First-principles data

Ga2Ag3Sr(110) surface [C2/m], slab thickness = 8.2 Å
functional: mTASK
electronic density of states near the Fermi level (within about 0.2 eV): 0.469 states/eV per atom